Simulation summary

Within RPBE//rev-vdW-DF2, Cp(ads) → cyclo[CCHCHCHCH](ads) + H(ads) on the Ir(211) surface (remark: not checked against measurements) is found to have a surface reaction energy ΔE, each adsorbate in its own cell of 0.51 eV.
the loss of one H atom from adsorbed CH2CHC(O)CCHC to the Mo(110) surface, leaving CHCHC(O)CCHC* and H* was studied in optB88-vdW//rev-vdW-DF2 (remark: not checked against measurements), where its surface reaction energy ΔE, each adsorbate in its own cell equals -0.47 eV.
(CH3)2NNH2* dissociation into N(CH3)2* and NH2* on W(110) was studied in rev-vdW-DF2 (remark: not checked against measurements), where its surface reaction energy ΔE, each adsorbate in its own cell equals -2.38 eV.
Within rev-vdW-DF2, the reaction H2O* → OH* + H* on Ru(0001) precovered with 1.3 PhEt per nm² (1.59 nm² cell, PhEt: ethylbenzene) (remark: not checked against measurements) is found to have a surface reaction energy ΔE, each adsorbate in its own cell of -0.49 eV.
the loss of one H atom from adsorbed CHCCHC to the Co(0001) surface, leaving CCHCC* and H* was studied in optB88-vdW//rev-vdW-DF2 (remark: not checked against measurements), where its surface reaction energy ΔE, each adsorbate in its own cell equals 0.38 eV.
Within rev-vdW-DF2//r2SCAN+rVV10, the reaction O-H* + RuCpEt(CO)2 → O-RuEt(CO)2* + CpH (RuCpEt(CO)2 = dicarbonyl(cyclopentadienyl)(ethyl)ruthenium) at a full inhibitor layer of (dimethylamino)trimethylsilane (bound by SiMe3(NMe2) + H* → SiC3H9* + C2H7N; 2.8 per nm²) on a-SiO2 (4.1 OH/nm²) (1.45 nm² supercell) (remark: not checked against measurements; one patch of a glass that a learned potential made; the slab has a lower form) is found to have a final-state energy with products adsorbed, relative to reactants at infinite separation of 2.42 eV.
Within optB88-vdW//r2SCAN+rVV10, the reaction Ru(dmbd)(CO)3 → Ru(dmbd)(CO)2* + CO* (Ru(dmbd)(CO)3 = tricarbonyl(2,3-dimethylbutadiene)ruthenium) at a full inhibitor layer of ethanol (bound by EtOH → C2H5O* + ½ H2; 4.7 per nm²) on bare Cu(111) slab (1.48 nm² supercell) (remark: not checked against measurements; the inhibitors move aside, over an unknown barrier) is found to have a final-state energy with products adsorbed, relative to reactants at infinite separation of 0.64 eV.
the reaction cyclo[CCCHCHCH]* → CCHCHCHC* on Al-terminated γ-TiAl(110) was studied in optB88-vdW//rev-vdW-DF2 (remark: not checked against measurements), where its surface reaction energy ΔE, each adsorbate in its own cell equals -0.52 eV.
the reaction Al(C2H5)2(Cp)* → Al(C2H5)(Cp)* + C2H5* on Al-terminated θ-CuAl2(001) was studied in RPBE//rev-vdW-DF2 (remark: this method puts whole depositions too far uphill; a bond is so stretched that an adsorbate may be little more than its pieces), where its surface reaction energy ΔE, each adsorbate in its own cell equals -0.75 eV.
the reaction MoCl5* + SiH3* → MoCl4* + SiH3Cl* on Si-terminated hexagonal MoSi2(10-11) was studied in r2SCAN+rVV10//rev-vdW-DF2 (remark: this method puts whole depositions too far uphill; the surface itself rearranges), where its surface reaction energy ΔE, each adsorbate in its own cell equals 0.74 eV.
Within rev-vdW-DF2//r2SCAN+rVV10, the reaction SiMe(NMe2)3 → C7H20N3Si* + H* (by C-H scission, with the H going to the surface's N; SiMe(NMe2)3 = tris(dimethylamino)(methyl)silane) on TiN (100), bare (1.16 nm² supercell) (remark: not checked against measurements) is found to have a final-state energy with products adsorbed, relative to reactants at infinite separation of -0.07 eV.
Within r2SCAN+rVV10//rev-vdW-DF2, cleavage of iodine from surface-bound WOI3, with WOI2 and I both staying adsorbed, on tetragonal WSi2(112) terminated by silicon (remark: this method puts whole depositions too far uphill; the surface itself rearranges) is found to have a surface reaction energy ΔE, each adsorbate in its own cell of -0.64 eV.
Within HSE06-D3(BJ)//r2SCAN+rVV10, the reaction H* + H* → H2(g) (recombinative desorption) at an atom of a step's edge and a top atom bonded to it (Si-H and C-H) on H-passivated 4H-SiC(000-1) surface with bilayer steps (2.62 nm² surface cell) (remark: not checked against measurements) is found to have an overall reaction energy, products separated of 3.04 eV, a reaction energy to the adsorbed products, before desorption of 2.92 eV and an E_des of the gaseous product of 0.12 eV.
Within r2SCAN+rVV10//rev-vdW-DF2, the reaction Al(CH3CH(CH2)CH3)(dmap)* → Al(CH3CH(CH2)CH3)* + dmap* on Al/Ni-terminated NiAl(110) (dmap: 1-dimethylamino-2-propoxide) (remark: this method puts whole depositions too far uphill) is found to have a surface reaction energy ΔE, each adsorbate in its own cell of 0.84 eV.
Within optB88-vdW//rev-vdW-DF2, the loss of one H atom from adsorbed CH3CCHCCH3 to the Co/Si-terminated CoSi(100) surface, leaving CH3CCHCCH2* and H* (remark: not checked against measurements) is found to have a surface reaction energy ΔE, each adsorbate in its own cell of -0.06 eV.
Within RPBE//rev-vdW-DF2, O2_ads → 2 O_ads on Rh(111) (preadsorbed acac, 1.3 nm⁻²) (1.57 nm² cell, acac: acetylacetonate) (remark: not checked against measurements) is found to have a surface reaction energy ΔE, each adsorbate in its own cell of -2.50 eV.
The reaction O-H* + SiH(NMe2)3 → O-SiH(NMe2)2* + HNMe2 (first ligand exchange) on hydroxylated α-Al2O3(0001), with 15.3 bridging OH per nm² (1.37 nm² cell) was studied in HSE06-D3(BJ)//r2SCAN+rVV10 (remark: not checked against measurements), where its net reaction energy including product desorption, from separated reactants to separated products equals -1.04 eV, its reaction energy ΔE, separated reactants → adsorbed products (before desorption) equals -1.26 eV and its E_des of the gaseous product equals 0.22 eV.
The reaction P=O + HF → P(F)-OH of one molecule with one P=O bond in borophosphosilicate glass with three B and two P to 14 Si (modelled as Si28B6P4O75) (at one 1.45 Å bond picked for a low transition state, with the attacked P bonded to 4 O, and the double bond's O to 1 P) was studied in r2SCAN+rVV10 (remark: this method missed its lab check on reaction energies; the glass is a bond-switching model), where its product-state energy with the free molecule plus empty glass as the zero of energy (negative = more stable) equals -0.03 eV.
Within rev-vdW-DF2//r2SCAN+rVV10, the reaction Si-H* + SiCl4 → Si-SiCl3* + HCl on Si(100)-(2×1), with one H on each dimer atom (1.18 nm² cell) (remark: not checked against measurements; other bonds change too) is found to have a final-state energy with products adsorbed, relative to reactants at infinite separation of 0.17 eV, a net reaction energy with reactants and products at infinite separation of 0.35 eV and a product desorption energy of 0.18 eV.
dissociation of adsorbed AlH2(N(CH3)3) into adsorbed AlH(N(CH3)3) and an adsorbed H atom on the Al/Ir-terminated (110) surface of IrAl was studied in r2SCAN+rVV10//rev-vdW-DF2 (remark: this method puts whole depositions too far uphill; a bond is so stretched that an adsorbate may be little more than its pieces), where its surface reaction energy ΔE, each adsorbate in its own cell equals -0.31 eV.
Within rev-vdW-DF2, cleavage of hydrogen from surface-bound CHNH2, with CNH2 and H both staying adsorbed, on Mo3Si(110) terminated by silicon (remark: not checked against measurements) is found to have a surface reaction energy ΔE, each adsorbate in its own cell of 0.57 eV.
Within r2SCAN+rVV10, the reaction SiH2Cl* + H* → SiH2* + HCl(g) (elimination from an adsorbed fragment; the group's Cl leaves with the other site's H) at the two atoms of one dimer (Ge-SiH2Cl and Ge-H) on otherwise hydrogen-covered silicon (001)-(2×1) surface (2.36 nm² surface cell) (remark: not checked against measurements) is found to have an energy change of reaction to the separated products at the most favorable site identified of 1.98 eV.
Within r2SCAN+rVV10//rev-vdW-DF2, the reaction Al(CH3)(Cp)* → Al(Cp)* + CH3* on Al-terminated Al3Ti(110) (remark: this method puts whole depositions too far uphill) is found to have a surface reaction energy ΔE, each adsorbate in its own cell of 0.03 eV.
Within rev-vdW-DF2 on r2SCAN+rVV10 geometries, the reaction Ta-O + HF → Ta-F + H-O of one molecule with one Ta-O bond in amorphous Ta2O5 (at one 2.06 Å bond picked for a low transition state, with the attacked Ta bonded to 5 O, and the leaving O to 2 Ta at an angle of 139° to the bond) (remark: the same calculation in r2SCAN+rVV10 missed its lab check on reaction energies; a learned potential made the glass; other bonds change too; the search is unsure in glasses with a metal; the attacked bond doesn't fully break) is found to have a product-state energy with the free molecule plus empty glass as the zero of energy (negative = more stable) of -0.73 eV.